cubic SrS(100) covered by rhombohedral Ba3W2O9(11-20) / r2SCAN+rVV10 with HSE06 band edges / valence offset (film less substrate): -1.51 eV / conduction offset (film less substrate): -0.01 eV
monoclinic Bi2In4S9(100) covered by defect chalcopyrite ZnAl2Se4(001) / r2SCAN+rVV10 with HSE06 band edges / valence offset (film less substrate): 0.97 eV / conduction offset (film less substrate): 1.89 eV
tetragonal Dy2O2Te(102) covered by InSe(0001) [P-6m2] / r2SCAN+rVV10 with HSE06 band edges (remark: 4f levels left out) / valence offset (film less substrate): -1.19 eV / conduction offset (film less substrate): -1.75 eV
cubic NbRuSb(100) covered by monoclinic Li3TaO4(001) / r2SCAN+rVV10 with HSE06 band edges / valence offset (film less substrate): -2.84 eV / conduction offset (film less substrate): 2.32 eV
Fm-3m ZrO2(111) on P21/m V2O5(001) / r2SCAN+rVV10 with HSE06 band edges / valence offset (film less substrate): 1.82 eV / conduction offset (film less substrate): 3.98 eV
I-42d CaGeN2(110) on R-3m KYS2(0001) / r2SCAN+rVV10 with HSE06 band edges / valence offset (film less substrate): 0.37 eV / conduction offset (film less substrate): 1.13 eV
Pa-3 MgSe2(110) on F-43m ZnS(110) / r2SCAN+rVV10 with HSE06 band edges / valence offset (film less substrate): 0.57 eV / conduction offset (film less substrate): -0.17 eV
I-42d ZnGeAs2(110) on P-4m2 Si3Ge(112) [diamond structure (110)] / r2SCAN+rVV10 (remark: not checked against measurements) / valence offset (film less substrate): -0.04 eV / conduction offset (film less substrate): 0.10 eV
tetragonal AgAlSe2(103) covered by tetragonal CuInSe2(103), lattice match 2 / r2SCAN+rVV10 with dielectric-dependent hybrid r2SCAN band edges (remark: not checked against measurements) / valence offset (film less substrate): 0.92 eV / conduction offset (film less substrate): -1.08 eV
Fm-3m Mg2Ge(111) on C2/m As2Te3(001) / r2SCAN+rVV10 with HSE06 band edges / valence offset (film less substrate): 0.36 eV / conduction offset (film less substrate): 0.12 eV
orthorhombic SrGd2O4(101) covered by orthorhombic InGaN2(010) [wurtzite (10-10)] / r2SCAN+rVV10 with HSE06 band edges (remark: 4f levels left out) / valence offset (film less substrate): 2.04 eV / conduction offset (film less substrate): -1.46 eV
rhombohedral Ga2O3(01-12) covered by monoclinic Ta2O5(100) / r2SCAN+rVV10 with HSE06 band edges / valence offset (film less substrate): 0.27 eV / conduction offset (film less substrate): 0.32 eV
monoclinic Al2O3(100) covered by orthorhombic BaTiO3(100) / r2SCAN+rVV10 with HSE06 band edges / valence offset (film less substrate): -0.18 eV / conduction offset (film less substrate): -3.31 eV
PbFCl-type NdOCl(001) covered by pyrite-type RuSe2(100) / r2SCAN+rVV10 with HSE06 band edges (remark: 4f levels left out) / valence offset (film less substrate): 2.30 eV / conduction offset (film less substrate): -2.41 eV
Pnnm RuSb2(110) on P-4m2 InGaP2(112) [zincblende (110)] / r2SCAN+rVV10 with HSE06 band edges / valence offset (film less substrate): 0.14 eV / conduction offset (film less substrate): -1.12 eV
rock-salt MgO(100) covered by emplectite BiCuS2(001) / r2SCAN+rVV10 with HSE06 band edges / valence offset (film less substrate): 0.59 eV / conduction offset (film less substrate): -4.90 eV